Computed values

1. MnFeCo2Pt2Ni2 (Pmmm), 1 + 1 superlattice: DFT (PBE) enthalpy of formation -0.2 eV atom⁻¹
2. orthorhombic AgAuInSn (Pmm2), 1:1 superlattice: MACE-MPA-0 (machine-learned potential) (remark: doubtful: it relaxed to a cell whose proportions differ from the given one's by over 8%) enthalpy of formation -0.1 eV atom⁻¹
3. cubic AgNi$_2$Sn (Fm$\bar{3}$m): DFT (PBE) (remark: doubtful: it includes the strain energy of another functional's geometry) enthalpy of formation 0.0 eV atom⁻¹
4. monoclinic AlGa$_2$InSb$_4$ (Pc), 2:2 superlattice: PET-OMat-S (machine-learned potential) enthalpy of formation -0.1 eV atom⁻¹
5. rhombohedral HgSe$_2$Zn (R3m): PBEsol+D3 enthalpy of formation -0.3 eV atom⁻¹
6. orthorhombic Co$_2$FeMnNi$_2$Pd$_2$ (Pmmm), 1:1 superlattice: DFT (PBEsol) enthalpy of formation 0.0 eV atom⁻¹
7. Cd3STeSe (Pmm2), periodic 2/2 multilayer: RPBE (remark: doubtful: it includes the strain energy of another functional's geometry) enthalpy of formation -0.5 eV atom⁻¹
8. tetragonal NbO$_2$F (niobium dioxyfluoride) (P4/mmm): r2SCAN meta-GGA (remark: doubtful: it includes the strain energy of another functional's geometry) enthalpy of formation -3.0 eV atom⁻¹
9. BaCaNCl (R3m): DFT (PBE) enthalpy of formation -1.4 eV atom⁻¹
10. Bi2AlRuO6 (R3), 1 + 1 superlattice: DFT (PBE) enthalpy of formation -1.5 eV atom⁻¹
11. MnWSi2 (Amm2): r2SCAN+rVV10 (remark: doubtful: it includes the strain energy of another functional's geometry) enthalpy of formation 0.0 eV atom⁻¹
12. paraelectric antimony sulfide iodide: rev-vdW-DF2 enthalpy of formation -0.6 eV atom⁻¹; vs experiment: SbSI (phase not stated): formation enthalpy -25.4 kcal/mol, or -0.367 eV/atom (vapour pressure measurement)